HSE06 run on O vacancy near an interface of the ZrO2/SiO2/Si(001) stack, 2.8 Å deep in a-ZrO2, measured from interface 3, the 2nd SiO2/ZrO2 interface, 4-fold Zr-coordinated site (remark: one site in one model) finished: net spin moment (charge state +1) = 1 μB, shortest distance across the vacancy, Zr-Zr (charge state +1) = 3.38 Å, largest Hirshfeld spin of one atom, on Zr (charge state +1) = 0.27 μB
HSE06 run on Ge on Si's site near the interface of SiO2 on Si(001) (model 3), within a-SiO2, 1.6 Å beyond interface 2, first shell of 4 O (remark: one site in one model) finished: net spin moment (charge state 0) = 0.00 μB, length of the Ge atom's shortest bond, to O (charge state 0) = 1.717 Å, intrinsic atomic orbital (IAO) charge of the Ge atom (charge state 0) = 1.71 e